{"formula": "TaNbC", "sg": "#156", "xc": "r2SCAN", "net moment [μB/atom]": 0.00}
{"formula": "ZnWO2Cl4", "sg": "#119", "xc": "r²SCAN+D4", "net moment [μB/atom]": 0.00}